Zn2SiS4 in I-4, no. 82 | r2SCAN+rVV10 | formation enthalpy: -0.86 eV/atom
zinc cyanamide in I-4m2, no. 119 | B3LYP | formation enthalpy: -0.11 eV/atom
MgSb2 in Pna21, no. 33 | r2SCAN+rVV10 | formation enthalpy: -0.18 eV/atom
InIr3S6 in I41/amd, no. 141 | r2SCAN+rVV10 | formation enthalpy: -0.55 eV/atom
HfO2 in P42/nmc | HSE | formation enthalpy: -3.59 eV/atom [observed: HfO2 (monoclinic, P21/c): formation enthalpy = -1113 kJ/mol, or -3.845 eV/atom (298 K)]
ScAl3N4 in P3m1, no. 156 | r²SCAN | formation enthalpy: -1.64 eV/atom
AgBi5Te2 in R3m, no. 160 | r2SCAN+rVV10 | formation enthalpy: -0.07 eV/atom
CaTc2Ge2 in C2/m, no. 12 | GGA-PBEsol | formation enthalpy: -0.31 eV/atom
LiMg2SbP in Cm, no. 8 | rev-vdW-DF2 | formation enthalpy: -0.56 eV/atom
(OF2)(CF4) in Cmc21 | HSE06+D3 | formation enthalpy: -1.24 eV/atom
gallium(II) sulfide in R-3m, no. 166 | HSEsol | formation enthalpy: -0.76 eV/atom [observed: GaS (P63/mmc): formation enthalpy = -209.2 kJ/mol (298.15 K)]
Lu5In5Te8Se2 in R-3m, no. 166 | r²SCAN | formation enthalpy: -1.13 eV/atom
cesium dibromochloride in P63/mmc, no. 194 | HSE06+D3 | formation enthalpy: -1.11 eV/atom
Ba3Y2Cu2PtO10 in C2/m | r2SCAN+U | formation enthalpy: -2.49 eV/atom
CaGe in Cmcm, no. 63 | GGA-PBEsol | formation enthalpy: -0.71 eV/atom
cinnabar-type HgSe in P3121 | HSEsol | formation enthalpy: -0.28 eV/atom [observed: HgSe (α, F-43m): formation enthalpy = -58 kJ/mol (298 K, average of high-temperature measurements, third law vapour pressure)]
lithium indium sulfide in I41/amd, no. 141 | r²SCAN | formation enthalpy: -1.06 eV/atom
KNa3Li(CN2)2(N3) in C2/m, no. 12 | r²SCAN | formation enthalpy: -0.47 eV/atom
PbBi3 in R-3m, no. 166 | r2SCAN+rVV10 | formation enthalpy: 0.04 eV/atom
Rb2Tl2HgMn5Te8 in P21212, no. 18 | r2SCAN+rVV10 | formation enthalpy: -0.65 eV/atom
NbAu4 in I4/m | r²SCAN | formation enthalpy: -0.04 eV/atom
Ge3As2P in C2/m, no. 12 | rev-vdW-DF2 | formation enthalpy: -0.03 eV/atom
mercuric sulfide in Pa-3, no. 205 | HSEsol | formation enthalpy: -0.18 eV/atom [observed: HgS (P3121): formation enthalpy = -58.16 kJ/mol (298 K, red form)]
KTl2Cl3 in Cmmm, no. 65 | r²SCAN | formation enthalpy: -1.52 eV/atom